{"compound": "PNO2F6", "space_group": "C2/m", "system": "at 0.5 GPa", "method": "HSE06+D3", "theoretical smallest valence-to-conduction band gap at the same k-point [eV]": 5.821}
{"compound": "Al4B3P7", "space_group": "Imm2", "method": "PBE0", "theoretical smallest valence-to-conduction band gap at the same k-point [eV]": 2.377}